Calculations on (Sb, Li) co-doped anatase TiO2 (3 Sb_Ti + 1 Li_Ti in 16 f.u.) (lowest-energy config. found, stress = 0, SG C2, ideal anatase axes, a ≤ b, single domain, const. strain, T = 0 K) with r2SCAN+rVV10 with PBEsol's Born charges and ε∞ (remark: this method missed its lab check) yield a mean static permittivity of 30.9, a static permittivity along a of 36.3, a static permittivity along b of 36.3 and a static permittivity along c of 20.0. With optB88-vdW//rev-vdW-DF2, we obtain for the reaction Si2Cl6* → 2 SiCl3* on Si-terminated IrSi(011) (axes b < a < c) precovered with 7.6 Si per nm² (supercell area of 1.57 nm²) (remark: the same calculation in rev-vdW-DF2 missed its lab check on clean surfaces' barriers; only an estimate, as no saddle converged) an activation barrier from the adsorbed reactant of 0.94 eV and an energy of the transition state relative to the gas-phase reactant of 0.21 eV. Calculations on an O atom (neighbours Ga at 1.83 Å (which has 4 O), Zn at 1.95 Å (4 O), Zn at 1.96 Å (4 O), Zn at 2.38 Å (4 O); 2.55 Å from the defect) at interstitial H (charge -1; as H on metal; nearest metals Zn at 1.7 Å, Zn at 1.8 Å, Zn at 1.9 Å, Zn at 2.6 Å and Zn at 3.3 Å) in amorphous Ga-Zn oxide (Ga:Zn = 1:2) with HSE06 on r2SCAN geometries (remark: such values missed their lab check; a learned potential made the glass; usually not the lowest form at this charge) yield a quadrupole coupling C_Q of ¹⁷O of -3.97 MHz and a field-gradient asymmetry η of 0.50. With r2SCAN with a full core hole, we obtain for an O atom (neighbours In at 2.06 Å (which has 5 O), In at 2.09 Å (4 O), In at 2.14 Å (6 O); 3.53 Å from the defect) at an O vacancy (charge +2; the missing O was bonded to 3 In; nearest metals In at 2.5 Å, In at 2.6 Å, In at 2.9 Å, Ga at 3.1 Å and In at 3.2 Å) in amorphous oxide of In and Ga in the atomic ratio 3:1 (remark: such values missed their lab check; a learned potential made the glass; includes a lasting rearrangement of the glass) a shift of the onset of the O K-edge absorption (relative to the same atom without the defect) of -0.25 eV and a shift of the centroid of the O K-edge absorption (relative to the same atom without the defect) of -0.09 eV.